[PtCl(OH)₃]²⁻(aq), square planar, singlet | ωB97M-V/SMD//B3LYP-D4 with 12 explicit outer waters | total IAO charge of the explicit outer hydration shell -0.64 e
aqueous [ScCl2(OH)(H2O)3], octahedral, singlet | ωB97M-V/SMD//B3LYP-D4 with 12 explicit outer waters (remark: a species may have a lower form) | total IAO charge of the explicit outer hydration shell 0.22 e
aqueous [Hf(C6H6NO6)(OH)(H2O)3], dodecahedral, singlet, ligand bound by 1 amine N and 3 carboxyl O; ligand, in any protonation state: nitrilotriacetate | ωB97M-V/SMD//B3LYP-D4 with 12 explicit outer waters | total IAO charge of the explicit outer hydration shell 0.09 e
[Fe(C₂HO₄)(H₂O)₄]⁺ in aqueous solution, octahedral, quintet, ligand bound by 2 carboxyl O, protonated at carboxyl O; ligand, in any protonation state: oxalate | ωB97M-V/SMD//B3LYP-D4 with 12 explicit outer waters | total IAO charge of the explicit outer hydration shell 0.43 e
aqueous-phase [WO(C₆H₄O₂)₂(OH)]−, octahedral, singlet, ligand bound by 4 phenolic O; ligand, in any protonation state: catecholate | ωB97M-V/SMD//B3LYP-D4 with 12 explicit outer waters | total IAO charge of the explicit outer hydration shell -0.15 e
aqueous-phase [Sb(C₂O₄)(OH)₄]−, octahedral, singlet, ligand bound by 2 carboxyl O; ligand, in any protonation state: oxalate | ωB97M-V/SMD//B3LYP-D4 with 12 explicit outer waters | total IAO charge of the explicit outer hydration shell -0.24 e
[Ce(C₂H₄NO₂)₂(OH)(H₂O)₃] in water, dodecahedral, doublet, ligand bound by 2 amine N and 2 carboxyl O; ligand, in any protonation state: glycinate | ωB97M-V/SMD//B3LYP-D4 with 12 explicit outer waters | total IAO charge of the explicit outer hydration shell -0.20 e
[Ir(C₂H₃O₂)(H₂O)₅]²⁺ in aqueous solution, octahedral, singlet, ligand bound by 1 carboxyl O; ligand, in any protonation state: acetate | ωB97M-V/SMD//B3LYP-D4 with 12 explicit outer waters | total IAO charge of the explicit outer hydration shell 0.70 e
[Zr(C₆H₅O)(OH)₃(H₂O)₂] in water, octahedral, singlet, ligand bound by 1 phenolic O; ligand, in any protonation state: phenolate | ωB97M-V/SMD//B3LYP-D4 with 12 explicit outer waters | total IAO charge of the explicit outer hydration shell -0.01 e
aqueous-phase [Ce(C₅H₇O₂)(H₂O)₆]3+, square antiprismatic, singlet, ligand bound by 2 carbonyl O; ligand, in any protonation state: acetylacetonate | ωB97M-V/SMD//B3LYP-D4 with 12 explicit outer waters | total IAO charge of the explicit outer hydration shell 0.75 e
[Cu(C₁₀H₈N₂)(H₂O)₄]²⁺ in aqueous solution, octahedral, doublet, ligand bound by 2 ring N; ligand, in any protonation state: 2,2′-bipyridine | ωB97M-V/SMD//B3LYP-D4 with 12 explicit outer waters | total IAO charge of the explicit outer hydration shell 0.36 e
aqueous-phase [Ta(C₆H₄O₂)₂(OH)₂]−, octahedral, singlet, ligand bound by 4 phenolic O; ligand, in any protonation state: catecholate | ωB97M-V/SMD//B3LYP-D4 with 12 explicit outer waters | total IAO charge of the explicit outer hydration shell -0.24 e
aqueous-phase [Ni(C₁₀H₁₃N₂O₈)]−, octahedral, triplet, ligand bound by 2 amine N and 4 carboxyl O, protonated at carboxyl O; ligand, in any protonation state: ethylenediaminetetraacetate | ωB97M-V/SMD//B3LYP-D4 with 12 explicit outer waters | total IAO charge of the explicit outer hydration shell -0.46 e
[Pt(C₁₀H₁₂N₂O₈)]²⁻(aq), square planar, singlet, ligand bound by 2 amine N and 2 carboxyl O; ligand, in any protonation state: ethylenediaminetetraacetate | ωB97M-V/SMD//B3LYP-D4 with 12 explicit outer waters | total IAO charge of the explicit outer hydration shell -0.69 e
aqueous-phase [Sn(C₂H₃O₂)(OH)₄(H₂O)]−, octahedral, singlet, ligand bound by 1 carboxyl O; ligand, in any protonation state: acetate | ωB97M-V/SMD//B3LYP-D4 with 12 explicit outer waters | total IAO charge of the explicit outer hydration shell -0.36 e
[La(C₆H₆O₇)(H₂O)₇]⁺ in aqueous solution, capped square antiprismatic, singlet, ligand bound by 2 carboxyl O, protonated at alcohol O and carboxyl O; ligand, in any protonation state: citrate | ωB97M-V/SMD//B3LYP-D4 with 12 explicit outer waters | total IAO charge of the explicit outer hydration shell 0.27 e